Computed values

Compound & System & Theory & Remark & Result \\
\hline
Cl substituting for Al at the coincidence interface of Al-terminated θ-CuAl2(001) with O-terminated α-quartz SiO2(0001) & one solute atom per 1.08 nm², matched at 3:5 surface cells, rotated by 15°, SiO2 strained by 3.5% and -0.4% & r²SCAN & not checked against measurements; an idealized interface, with no sites tried inside the SiO2; the partner has distorted; the solute relaxes over 1 Å off that site & energy change on moving the solute from a substitutional site in bulk CuAl$_2$ to the most stable segregation site -3.03 eV \\
theta-phase CuAl$_2$, (101)[010] symmetric tilt GB, Zn on Al site & one solute atom per 0.92 nm² & PBEsol & not checked against measurements; a lower structure of the clean boundary exists & energy change on moving the solute from a substitutional site in bulk CuAl$_2$ to the most stable segregation site -0.23 eV \\
S substituting for Cu at the coincidence interface of Al-terminated θ-CuAl2(001) with Ti(0001) & substituting on the most open Cu site, one solute atom per 1.08 nm², matched at 3:15 surface cells, rotated by 15°, Ti strained by 0.1% and -3.6% & r²SCAN & not checked against measurements; an idealized interface, with no sites tried inside the Ti; the partner has distorted; the host has moments that may be an artifact; the interface was relaxed in a higher electronic state; the solute relaxes over 1 Å off that site & solute segregation energy, referenced to a substitutional site in bulk CuAl$_2$ (negative values favour segregation) -1.95 eV \\
S substituting for Al at the metastable form of the coincidence interface of Al-terminated θ-CuAl2(001) with Ta-terminated WC-type TaN(0001) & one solute atom per 1.08 nm², matched at 3:15 surface cells, rotated by 15°, TaN strained by 0.1% and -3.7% & RPBE & not checked against measurements; an idealized interface, with no sites tried inside the TaN; the clean interface may be only metastable & energy change on moving the solute from a substitutional site in bulk CuAl$_2$ to the most stable segregation site -0.92 eV \\